Q: What does SevenNet-l3i5 (machine-learned potential) give for NdAlGe (I41md) (+2.4% equibiaxial strain in (001))?
A: The average volume per atom is 23.1 A^3/atom.

Task: estimate the GW (G0W0 from PBE) result for Sc2GaAlS6 (R3).
Answer: theoretical band-gap energy 2.67 eV